PBEsol+DMFT run on CoFe2Pb (space group F-43m) finished: calculated energy band gap = 0.00 eV
r²SCAN+D4 run on O4Ra3Sr (space group Cmmm) finished: calculated energy band gap = 2.16 eV
B3LYP run on In6O12W (space group R-3), +1.5% biaxial strain parallel to (0001) finished: calculated energy band gap = 3.89 eV
r²SCAN+SOC run on CdF6RbSc (space group P312) finished: calculated energy band gap = 5.96 eV
AM05 run on AsCsNa2 (space group Fm-3m) finished: calculated energy band gap = 0.51 eV
GW (G₀W₀@PBEsol) run on Al2As3Ga (space group P3m1), +2.4% biaxial strain parallel to (11-20) finished: calculated energy band gap = 1.46 eV
PBEsol+D3(BJ) run on Mg2Si2PSbAs2 (space group C2), +3% biaxial strain in the (001) plane finished: calculated energy band gap = 0.84 eV
r²SCAN run on Ag3Zn (space group Pm-3m) finished: calculated energy band gap = 0.00 eV
HSE06 run on ordered CaPd2Si0.5Ge0.5P (space group Amm2) finished: calculated energy band gap = 0.00 eV
HSE06 run on TlZr2 (space group I4/mmm) finished: calculated energy band gap = 0.00 eV
rev-vdW-DF2 run on Ti3Zr3Au2 (space group R32) finished: calculated energy band gap = 0.00 eV
HSE06 run on AuBa2ClO2 (space group R-3m) finished: calculated energy band gap = 3.59 eV
HSE06 run on Hg2ZnSeTe2 (space group Imm2), -1.2% uniaxial strain along [100] finished: calculated energy band gap = 0.31 eV
HSE06 run on I6Pb2Sn (space group C2/m) finished: calculated energy band gap = 2.63 eV
PBEsol run on BInN2 (space group P-4m2), ε_[001] = +1.5%, uniaxial finished: calculated energy band gap = 0.67 eV
revPBE0 run on ordered Hf0.5Zr0.5IrAs (space group P-4m2) finished: calculated energy band gap = 1.31 eV